Compound  Symmetry  Functional  Calculated band gap [eV]
Fe5Ga2B2  Cmce  r²SCAN  0.00
BaSeO3  R3c  r²SCAN  4.02